Calculated properties

According to r2SCAN, SrPbHgO2Cl2 (Cm) has an electron mass (at 4° from the normal to the ab plane) of 0.64 m_e, an electron mass (along b) of 0.69 m_e and an electron mass (at 4° from a) of 1.3 m_e.